Calculated properties

r2SCAN predicts that diffusion of interstitial Be in zirconium diboride (P6/mmm) (remark: not checked against measurements; may not be converged with the cell's size) has a solution energy at the highest saddle (against bulk Be) of 7.30 eV.
PBEsol on r2SCAN geometries gives diffusion of interstitial Ru in titanium (P6_3/mmc) (remark: not checked against measurements) a solution energy at the highest saddle (against bulk Ru) of 1.19 eV.
RPBE on r2SCAN geometries predicts that Nb migration by the interstitial mechanism in MoSi2 (I4/mmm) (remark: not checked against measurements; may not be converged with the cell's size) has a solution energy at the highest saddle (against bulk Nb) of 8.29 eV.
r2SCAN gives diffusion of interstitial Cr in tungsten (Pm-3n) (remark: not checked against measurements) a solution energy at the highest saddle (against bulk Cr) of 6.89 eV.
r2SCAN gives diffusion of interstitial Pd in zirconium (P6_3/mmc) (remark: not checked against measurements) a solution energy at the highest saddle (against bulk Pd) of 0.97 eV.
optB86b-vdW on r2SCAN geometries predicts that diffusion of interstitial Fe in tantalum nitride (P-62m) (remark: not checked against measurements; may not be converged with the cell's size; a lower path may be missing) has a solution energy at the highest saddle (against bulk Fe) of 7.46 eV.